Computed values

1. LiPdH2 (I41/amd): r2SCAN theoretical density 5.85 g/cc, energy above the convex hull of competing phases -47 meV/atom, atomization energy per atom 2.98 eV per atom, N(EF) 0.08 per eV per atom
2. Zn3AlSe4 (No. 215): r2SCAN cell volume per atom 24 Å^3/atom
3. CaSe2 (No. 205): r2SCAN heat of formation -1.5 eV per atom
4. Li2CuIn2AlTe6 (No. 122): r2SCAN shear modulus G 16 GPa, Young's modulus E 41 GPa
5. LiYGe2Se4 (No. 8): r2SCAN cell volume per atom 24 Å^3/atom
6. LaGaTeO6(10-10) surface (No. 149): r2SCAN surface energy per unit area 1.2 J/m²
7. Si3H4 (No. 11): r2SCAN cell volume per atom 16 Å^3/atom
8. Cu4MgTa3O12 (R3): r2SCAN+U maximum local moment m_max 0.69 Bohr magnetons, μ_0M_s 0.00 T, magnetic energy difference ΔE = E_other − EFM (lowest-energy other order) -6 meV per magnetic atom